DFT results

According to r2SCAN meta-GGA, a (010)-oriented Al$_2$SrSiO$_3$N$_2$ surface (P2$_1$2$_1$2$_1$) has an E$_{surf}$ of 1.45 J/m^2.

At the r²SCAN+U+rVV10 level, the (1-10) surface of α-Cu3V2O8 (P-1) shows an E$_{surf}$ of 0.77 J/m^2.

As measured, Ta (Im-3m) has a mean surface energy of 2.5 J/m² (at the melting point). At the r2SCAN meta-GGA level, a (310)-oriented tetragonal Ta surface (P4$_2$/mnm) shows an E$_{surf}$ of 2.79 J/m^2.

At the r2SCAN meta-GGA level, a (101)-oriented V$_3$ScO$_9$ surface (P2$_1$/m) shows an E$_{surf}$ of 0.48 J/m^2.

According to r2SCAN meta-GGA, a (11$\bar{2}$0)-oriented Tl$_3$SbS$_3$ surface (R3m) has an E$_{surf}$ of 0.22 J/m^2.

At the r2SCAN meta-GGA level, a (011)-oriented SnZrF$_6$ surface (P2/c) shows an E$_{surf}$ of 0.33 J/m^2.

According to r²SCAN+rVV10, a (010)-oriented Sn$_4$Nd$_2$La$_3$ surface (P2$_1$/c) has an E$_{surf}$ of 1.08 J/m^2.

At the r²SCAN+rVV10 level, a (331)-oriented NbCsN$_2$ surface (Fd$\bar{3}$m) shows an E$_{surf}$ of 1.50 J/m^2.

According to r2SCAN meta-GGA, a (01$\bar{1}$)-oriented CrAl$_6$Lu$_{17}$O$_{36}$ surface (P1) (remark: may be polar) has an E$_{surf}$ of 1.85 J/m^2.

At the r2SCAN meta-GGA level, a (210)-oriented antiperovskite InSc$_3$N surface shows an E$_{surf}$ of 1.85 J/m^2.

At the r2SCAN meta-GGA level, a (10$\bar{1}$0)-oriented ZnBaO$_2$ surface (P3$_1$21) shows an E$_{surf}$ of 0.98 J/m^2.

At the r2SCAN meta-GGA level, a (110)-oriented Ru$_2$ZrHf surface (Fm$\bar{3}$m) shows an E$_{surf}$ of 2.41 J/m^2.

According to r2SCAN meta-GGA, a (150)-oriented SnCu$_3$ surface (Cmcm) has an E$_{surf}$ of 1.02 J/m^2.

According to r2SCAN meta-GGA, a (10$\bar{2}$)-oriented Be$_8$Cd$_8$Ge$_{16}$BiP$_{31}$ surface (P1) (remark: may be polar) has an E$_{surf}$ of 0.83 J/m^2.

According to r2SCAN meta-GGA, a (11$\bar{2}$3)-oriented GaCoFe$_3$ surface (R$\bar{3}$m) has an E$_{surf}$ of 2.30 J/m^2.

At the r²SCAN+rVV10 level, a (110)-oriented BiGa$_3$N$_{20}$O$_{56}$ surface (I$\bar{4}$) shows an E$_{surf}$ of 0.19 J/m^2.

At the r2SCAN meta-GGA level, a (100)-oriented Pt$_4$La$_2$B surface (P2$_1$/m) shows an E$_{surf}$ of 1.07 J/m^2.

At the r2SCAN meta-GGA level, a (30$\bar{1}$)-oriented Mg$_4$Cu$_8$Ge$_4$AsTe$_{15}$ surface (Cm) shows an E$_{surf}$ of 0.41 J/m^2.

At the r2SCAN meta-GGA level, a (130)-oriented AgLa$_2$N surface (Cmcm) shows an E$_{surf}$ of 0.83 J/m^2.

According to DFT (PBEsol), a (0001)-oriented 211 MAX phase AlZr$_2$C surface has an E$_{surf}$ of 1.85 J/m^2.

According to r2SCAN meta-GGA, the (100) surface of YAg4Al2 (I4/mmm) has an E$_{surf}$ of 1.23 J/m^2.

According to r2SCAN meta-GGA, a (01$\bar{1}$1)-oriented Zn$_6$Mg$_5$ surface (P3m1) has an E$_{surf}$ of 0.89 J/m^2.

According to r2SCAN meta-GGA, a (001)-oriented TaCuNa$_2$Se$_4$ surface (C2/c) has an E$_{surf}$ of 0.13 J/m^2.

At the r2SCAN meta-GGA level, a (0001)-oriented Hf$_6$CN$_2$ surface (P$\bar{3}$1m) shows an E$_{surf}$ of 2.10 J/m^2.